First-principles data

| Compound | Symmetry | Theory | Remark | Debye temperature (elastic) [K] | experiment |
|---|---|---|---|---|---|
| fcc Fe | Fm-3m, #225 | PBE | not the ground state | 602.6 | Fe (phase not stated): Debye temperature 467 K (calorimetric, approximate high-temperature limit) |